Simulation summary

compound, method, remark, migration energy along [1-210] [eV], migration energy along [10-1-2] [eV], "minimum migration barrier over directions, relative to the bulk value [eV]", "migration barrier in the easiest direction minus the bulk's, plus the segregation energy [eV]"
diffusion of the N self-interstitial along the (10-11) twin boundary in WC-type TaN, r2SCAN meta-GGA, not checked against measurements, 2.62, 2.92, -0.07, -3.97